Simulation summary

According to r2SCAN on HSE06 geometries, the $\mathrm{Ga_{Zr}}$–$\mathrm{Nb_{Zr}}$ center in monoclinic ZrO$_2$ [P2$_1$/c] (charge -1, spin 1/2, about C1 symmetry, nucleus: O with 1 Nb at 2.00 Å and 2 Zr at 2.10 to 2.14 Å, 2.0 Å from the atom with the most spin) (remark: in a test radical the isotropic part was over 25% off the all-electron value) has an a$_{iso}$(¹⁷O) of 0.91 MHz and an anisotropic ¹⁷O hyperfine coupling constant b (A∥ = a + 2b) of -3.33 MHz.

At the DD-PBE0 on HSE06 geometries level, the $\mathrm{B_{Mg}}$–$\mathrm{Li_{Mg}}$ center in rocksalt MgO (charge +1, spin 1/2, about Cs symmetry, nucleus: O with 5 Mg at 2.13 to 2.20 Å, with the most spin) (remark: HSE06, which gave the structure, may spread the hole too far) shows an a$_{iso}$(¹⁷O) of -48.8 MHz, an anisotropic ¹⁷O hyperfine coupling constant b (A∥ = a + 2b) of -124 MHz, a nuclear quadrupole coupling constant of ¹⁷O of -15.9 MHz and a ∫(ρ↑ − ρ↓) dV over the atom's Voronoi cell of 0.832 electrons.

According to DFT-HSE06, Ti on Hf's site next to interstitial O in monoclinic HfO2 [P21/c] (charge -1, spin 1/2, about C1 symmetry, nucleus: O with 1 O at 2.03 Å and 3 Hf at 2.08 to 2.22 Å, 2.03 Å from the atom with the most spin) (remark: this charge is never the stable one) has an a$_{iso}$(¹⁷O) of -52.5 MHz, an anisotropic ¹⁷O hyperfine coupling constant b (A∥ = a + 2b) of -65.5 MHz, a nuclear quadrupole coupling constant of ¹⁷O of -4.21 MHz, a η of 0.33, a ∫(ρ↑ − ρ↓) dV over the atom's Voronoi cell of 0.386 electrons and a s-orbital spin population in the atom's PAW sphere of 0.009 electrons.

According to DD-PBE0 on HSE06 geometries, C on O's site next to Mg on Ga's site in beta-Ga2O3 [C2/m] (charge 0, spin 1/2, on the O site with 3 Ga at a mean 1.91 Å and the Ga site with 6 O at a mean 2.00 Å, about C1 symmetry, nucleus: O with 3 Ga at 1.82 to 2.00 Å, 2.74 Å from the atom with the most spin) has an a$_{iso}$(¹⁷O) of -21.9 MHz, an anisotropic ¹⁷O hyperfine coupling constant b (A∥ = a + 2b) of -4.48 MHz, a nuclear quadrupole coupling constant of ¹⁷O of 4.66 MHz and a ∫(ρ↑ − ρ↓) dV over the atom's Voronoi cell of 0.028 electrons.

At the DFT-HSE06 level, the $\mathrm{Al_{Y}}$–$\mathrm{Ca_{Y}}$ center in bixbyite Y$_2$O$_3$ (charge 0, spin 1/2, on the Y site with 6 O at a mean 2.28 Å and the Y site with 6 O at a mean 2.28 Å, about C1 symmetry, nucleus: O with 2 Y at 2.22 to 2.28 Å and 1 Ca at 2.37 Å, with the most spin) (remark: a lower, rearranged state exists) shows an a$_{iso}$(¹⁷O) of -41.5 MHz, an anisotropic ¹⁷O hyperfine coupling constant b (A∥ = a + 2b) of -122 MHz, a nuclear quadrupole coupling constant of ¹⁷O of -14.9 MHz, a η of 0.06, a ∫(ρ↑ − ρ↓) dV over the atom's Voronoi cell of 0.830 electrons and a s-orbital spin population in the atom's PAW sphere of 0.011 electrons.

At the PBEsol on HSE06 geometries level, Ni on Al's site in α-Al2O3 [R-3c] (charge -2, spin 1/2, about C1 symmetry, nucleus: O with 3 Al at 1.77 to 1.87 Å, 2.37 Å from the atom with the most spin) shows an a$_{iso}$(¹⁷O) of -1.53 MHz, an anisotropic ¹⁷O hyperfine coupling constant b (A∥ = a + 2b) of -1.87 MHz, a nuclear quadrupole coupling constant of ¹⁷O of 2.76 MHz and a ∫(ρ↑ − ρ↓) dV over the atom's Voronoi cell of 0.006 electrons.

According to DD-PBE0 on HSE06 geometries, the $\mathrm{N_{O}}$–$\mathrm{N_{O}}$ center in hexagonal La$_2$O$_3$ (charge +1, spin 1/2, on the O site with 6 La at a mean 2.73 Å and the O site with 4 La at a mean 2.39 Å, about Cs symmetry, nucleus: O with 4 La at 2.35 to 2.43 Å, 4.96 Å from the atom with the most spin) (remark: this charge is never the stable one) has an a$_{iso}$(¹⁷O) of -2.83 MHz, an anisotropic ¹⁷O hyperfine coupling constant b (A∥ = a + 2b) of -0.76 MHz, a nuclear quadrupole coupling constant of ¹⁷O of -0.56 MHz and a ∫(ρ↑ − ρ↓) dV over the atom's Voronoi cell of 0.004 electrons.

At the r2SCAN on HSE06 geometries level, La on Zr's site next to Ta on Hf's site in HfZrO4 [Pc] (polar orthorhombic phase, Hf and Zr in alternate (001) planes, charge +1, spin 1/2, about C1 symmetry, nucleus: O with 1 O at 2.07 Å, 2 Hf at 2.20 to 2.33 Å and 2 Zr at 2.22 to 2.27 Å, 2.07 Å from the atom with the most spin) (remark: a lower, rearranged state exists; in a test radical the isotropic part was over 25% off the all-electron value) shows an a$_{iso}$(¹⁷O) of -86.4 MHz and an anisotropic ¹⁷O hyperfine coupling constant b (A∥ = a + 2b) of -62.7 MHz.

At the DD-PBE0 on HSE06 geometries level, the $\mathrm{N_{O}}$–$\mathrm{S_{O}}$ center in B4 ZnO (charge +2, spin 1/2, about C1 symmetry, nucleus: O with 4 Zn at 1.95 to 2.00 Å, 3.85 Å from the atom with the most spin) shows an a$_{iso}$(¹⁷O) of -13.7 MHz, an anisotropic ¹⁷O hyperfine coupling constant b (A∥ = a + 2b) of -6.60 MHz, a nuclear quadrupole coupling constant of ¹⁷O of -1.04 MHz and a ∫(ρ↑ − ρ↓) dV over the atom's Voronoi cell of 0.040 electrons.

At the r2SCAN on HSE06 geometries level, the $\mathrm{B_{Si}}$–$\mathrm{K_{i}}$ center in α-quartz SiO$_2$ [P3$_2$21] (charge +1, spin 1/2, about C1 symmetry, nucleus: O with 1 Si at 1.65 Å and 1 K at 2.44 Å, with the most spin) (remark: in a test radical the isotropic part was over 25% off the all-electron value) shows an a$_{iso}$(¹⁷O) of -92.5 MHz and an anisotropic ¹⁷O hyperfine coupling constant b (A∥ = a + 2b) of -129 MHz.

According to DD-PBE0 on HSE06 geometries, the $\mathrm{Co_{Hf}}$ defect in hafnon (HfSiO$_4$) (charge -2, spin 3/2, about Cs symmetry, nucleus: O with 1 Si at 1.60 Å and 1 Hf at 2.04 Å, 2.39 Å from the atom with the most spin) has an a$_{iso}$(¹⁷O) of -6.65 MHz, an anisotropic ¹⁷O hyperfine coupling constant b (A∥ = a + 2b) of -1.85 MHz, a nuclear quadrupole coupling constant of ¹⁷O of -3.39 MHz and a ∫(ρ↑ − ρ↓) dV over the atom's Voronoi cell of 0.022 electrons.